{"compound": "B4 zinc oxide", "system": "copper–nitrogen defect pair (Cu_Zn–N_O), charge +3, spin 1/2, about Cs symmetry, nucleus: Cu with 2 O at 1.81 Å and 1 N at 1.88 Å, part of the defect, 1.88 Å from the atom with the most spin", "method": "DD-PBE0 on HSE06 geometries", "remark": "transition-metal guests' couplings missed their lab check; may be spin-contaminated; the orbital term is left out, and may be large", "dipolar ⁶³Cu hyperfine coupling A_dip (A∥ = A_iso + 2A_dip) [MHz]": 160}